DFT results

BaCeO$_2$F$_2$ in R3m, No. 160, (10-10)-plane biaxial strain: +1%, cell clamped out of plane by PET-OMat-S (machine-learned potential) -> strain-induced change in total energy 1.928 meV/atom, mean biaxial stress (tension positive) 1.754 GPa
B2 MgSc in Pm-3m, No. 221, [110] axis strained by +1.6%, remaining dimensions unchanged by PET-MAD-S 1.6 (machine-learned potential) -> strain-induced change in total energy 2.108 meV/atom, uniaxial stress (tension positive) 1.768 GPa
Ge7Si in Cmm2, +2% biaxial strain in the (001) plane, other dimensions held by PET-OMat-S (machine-learned potential) -> strain-induced change in total energy 8.190 meV/atom, mean biaxial stress (tension positive) 2.664 GPa
TlSe-type TlInTe$_2$, under biaxial strain of -1% in the (110) plane by LDA -> strain-induced change in total energy 1.452 meV/atom, mean biaxial stress (tension positive) -0.725 GPa
W4Se7Te in P3m1, +3% biaxial strain in the (0001) plane by PET-MAD-S 1.6+D3(BJ) (machine-learned potential) -> strain-induced change in total energy 23.91 meV/atom, mean biaxial stress (tension positive) 5.657 GPa
MgSnGe2Sb4 in Cm, -1.5% uniaxial strain along [010] by MACE-MPA-0 (machine-learned potential) -> strain-induced change in total energy 1.306 meV/atom, uniaxial stress (tension positive) -1.086 GPa
wurtzite MgTe, under biaxial strain of -1% in the (0001) plane by LDA -> strain-induced change in total energy 1.365 meV/atom, mean biaxial stress (tension positive) -0.652 GPa
TiVO3 in R3c, -2.4% biaxial strain in the (11-20) plane by PET-OMat-S+D3(BJ) (machine-learned potential) -> strain-induced change in total energy 10.03 meV/atom, mean biaxial stress (tension positive) -6.461 GPa
Hf$_3$ZrS$_8$ in C2/m, No. 12, uniaxial strain ε = +0.8% along [001] by PET-OMat-S+D3(BJ) (machine-learned potential) -> strain-induced change in total energy 0.528 meV/atom, uniaxial stress (tension positive) 0.997 GPa
In$_2$GaAl$_3$N$_6$ in Cm, No. 8, uniaxial strain ε = +1.2% along [100] by PBEsol -> strain-induced change in total energy 1.223 meV/atom, uniaxial stress (tension positive) 2.778 GPa
3C-SiC in F-43m, +1% biaxial strain in the (001) plane, other dimensions held by GFN1-xTB (tight binding) -> strain-induced change in total energy 3.258 meV/atom, mean biaxial stress (tension positive) 4.531 GPa
tetragonal SrTiO$_3$, under biaxial strain of -2% in the (001) plane by MACE-MPA-0+D3(BJ) (machine-learned potential) -> strain-induced change in total energy 9.612 meV/atom, mean biaxial stress (tension positive) -6.530 GPa
MnFe$_2$Ni$_5$ in C222, No. 21, under biaxial strain of +2% in the (001) plane by MACE-MPA-0 (machine-learned potential) -> strain-induced change in total energy 9.740 meV/atom, mean biaxial stress (tension positive) 6.596 GPa
CdZnSSe in Pmc2$_1$, No. 26, uniaxial strain ε = +2.4% along [010] by PBEsol -> strain-induced change in total energy 2.466 meV/atom, uniaxial stress (tension positive) 1.529 GPa
AlP$_2$N$_3$ in C2/m, No. 12, under biaxial strain of +0.5% in the (001) plane by rev-vdW-DF2 -> strain-induced change in total energy 0.083 meV/atom, mean biaxial stress (tension positive) 0.423 GPa
Ge$_2$As$_2$Te$_5$ in P-3m1, No. 164, under biaxial strain of -1.6% in the (0001) plane by LDA -> strain-induced change in total energy 4.559 meV/atom, mean biaxial stress (tension positive) -1.708 GPa
wurtzite CuCl, under biaxial strain of +1% in the (0001) plane by GFN1-xTB (tight binding) -> strain-induced change in total energy 0.959 meV/atom, mean biaxial stress (tension positive) 0.734 GPa
hcp La in P63/mmc, +2.4% uniaxial strain along [11-20] by PBEsol (remark: doubtful) -> strain-induced change in total energy 1.850 meV/atom
MgZnO$_2$ in R-3m, No. 166, uniaxial strain ε = -1% along [1-100] by rigid-ion Morse (force field) -> strain-induced change in total energy 0.805 meV/atom, uniaxial stress (tension positive) -2.779 GPa
Te-I, [1-100] axis strained by -4.5%, remaining dimensions unchanged by PBEsol+D4 -> strain-induced change in total energy 14.97 meV/atom, uniaxial stress (tension positive) -3.710 GPa
PbSnO2, sheet, +1.5% uniaxial strain along a shortest lattice vector by r2SCAN -> strain-induced change in total energy 0.049 meV/atom, uniaxial stress (tension positive) 0.026 N/m
InAlN$_2$ in R-3m, No. 166, under biaxial strain of +0.5% in the (0001) plane by WC -> strain-induced change in total energy 0.711 meV/atom, mean biaxial stress (tension positive) 2.464 GPa
SnGeSiN$_4$ in Pm, No. 6, under biaxial strain of -3.6% in the (100) plane by PBEsol -> strain-induced change in total energy 28.74 meV/atom, mean biaxial stress (tension positive) -10.05 GPa
Sn$_2$Si$_3$Ge$_5$ in I-4m2, No. 119, [110] axis strained by -2.4%, remaining dimensions unchanged by SevenNet-l3i5 (machine-learned potential) -> strain-induced change in total energy 4.607 meV/atom, uniaxial stress (tension positive) -2.525 GPa